Computed values

- PrPd2Si2 (I4/mmm): DFT-HSE06 (remark: not the ground state) computed bandgap energy 0.00 eV